1. MgHgZn2Se4 (space group I-42m), Bi substituting for Se, 1 in 16: r2SCAN (remark: doubtful) total spin moment per cell 0.333 Bohr magnetons, largest local spin magnetic moment μ_spin 0.086 Bohr magnetons
2. RuPtNiAl₃ (space group P4mm), (110) slab, t_film = 4.3 Å: HSE06 density of electronic states g(E) within roughly 0.2 eV on either side of the Fermi level 0.537 states/eV per atom
3. CaGa₂As₂O₇ (space group R32): SOGGA11 (remark: doubtful: it includes the strain energy of another functional's geometry) ΔHf -1.5 eV/atom
4. Nb₇C₃N₄ (space group P6̄m2), P dopant on a N site (site 2 of 2), 8.33% P doping: PBEsol density of electronic states g(E) within roughly 0.4 eV on either side of the Fermi level 0.474 states/eV per atom
5. Nb₂In (space group I4/mmm), neutral antisite In on the Nb sublattice, 27-site supercell, μ_Nb at the Nb-rich limit: PBEsol energy of formation 0.4 eV
6. sodium aurate (NaAuO₂) (space group Cmcm), neutral vacant Au site, 48 atoms per supercell, pure elements as reference: r2SCAN+D3(BJ)-ATM energy of formation 3.6 eV
7. Cs₄CrTe₄ (space group I4̄2m): BEEF-vdW magnetic moment per atom 0.2 Bohr magnetons per atom
8. PdNiSi₂ (space group P2₁/m): r2SCAN density of electronic states g(E) within roughly 0.4 eV on either side of the Fermi level 0.294 states/eV per atom, shear modulus (VRH average) 77.59 GPa, polycrystalline Young's modulus (Hill) 202.5 GPa, νH 0.305, longitudinal acoustic velocity (polycrystalline average) 6.344 km/s, vt (polycrystal) 3.362 km/s
9. In₂GaP₃ (space group Pmn2₁), neutral vacant Ga site, supercell of 24 atoms: optB88-vdW calculated gap between the highest occupied and lowest unoccupied levels 0.000 eV
10. Ti₂Co₃Sn₂ (space group R3m), Al dopant on a Co site (site 2 of 3), substituted fraction x = 1/12: LDA (remark: doubtful: it includes the strain energy of another functional's geometry) substitution energy E_sub 2.2 eV
11. LaPd₄Sn₂ (space group P4₂/mnm), (100) slab, t_film = 12.0 Å: HSE06 vacuum work function 3.2 eV
12. Y2ScN3 (space group P-3m1), (11-20) surface, 6.7 Å film: r2SCAN calculated E_gap 1.4 eV
13. ZrNb₄CrC₆ (space group P2/m), neutral C self-interstitial, supercell of 24 atoms: r2SCAN+rVV10 (remark: not the ground state) density of electronic states g(E) within roughly 0.4 eV on either side of the Fermi level 0.352 states/eV per atom, near-EF spin polarization 8.91 %, total spin moment per cell 3.821 Bohr magnetons, largest local spin magnetic moment μ_spin 1.835 Bohr magnetons
14. ordered Hf₀.₅Ti₁.₅CN (space group R3̄m): r2SCAN density of electronic states g(E) within roughly 0.4 eV on either side of the Fermi level 0.316 states/eV per atom
15. Rb₂CuAuCl₂Br₄ (space group I4/mmm), (100) slab, t_film = 14.8 Å: r2SCAN specific surface energy 0.1 J m⁻²
16. K₃H₂F (space group Immm), (100) slab, t_film = 7.7 Å: HISS calculated minimum direct band gap 4.095 eV
17. PrAlH₆ (space group R3̄m), (112̄0) slab, t_film = 12.6 Å: PBEsol largest local spin magnetic moment μ_spin 1.846 Bohr magnetons
18. TiCoGe₂ (space group P4/nmm), (100) slab, t_film = 3.7 Å: HSE06 (remark: doubtful) density of electronic states g(E) within roughly 0.2 eV on either side of the Fermi level 0.368 states/eV per atom
19. SrSn₅Te₆ (space group C2/m), Al dopant on a Sn site (site 3 of 3), substituted fraction x = 1/15: r2SCAN+rVV10 (remark: doubtful) substitution energy E_sub 0.5 eV
20. BaSrRhGe (space group R3m): HISS density of electronic states g(E) within roughly 0.4 eV on either side of the Fermi level 0.778 states/eV per atom
21. Nb₈Pd, film, in (001) orientation,, parent-cubic {110} orientation, thickness of about 14 Å, with replacement of the outermost niobium by tantalum: LDA vacuum work function 5.0 eV
22. Ba₂TaO₄ (space group I4/mmm), neutral vacant O site (next to 1 Ta), supercell of 35 atoms: HSE06 density of electronic states g(E) within roughly 0.4 eV on either side of the Fermi level 0.284 states/eV per atom
23. Y5Sc3As4P4 (space group C2/m): LDA calculated E_gap 0.0 eV
24. CsRbIn₂As₂O (space group Cm): MACE-MPA-0 (machine-learned potential) volume 30 A^3/atom